{"formula": "AuCu3Sn4", "sg": "C2/m", "case": "-2.25% biaxial strain in the (001) plane", "xc": "GGA-PBEsol", "distance from tin to the furthest atom in its first coordination sphere [Å]": 2.815}
{"formula": "Ge5SiN8", "sg": "F-43m", "xc": "GGA-PBE", "electron effective mass m* [m₀]": 0.39}